Computed values

| crystal | symmetry | system | theory | max. long-lived d moment (PM state) [μ_B] | largest equal-time local magnetic moment of any d shell [μ_B] |
|---|---|---|---|---|---|
| CrN$_5$Nb$_4$(001) slab | I4/m, no. 87 | 8.6 Å film | PBEsol+DMFT | 3.779 | 3.907 |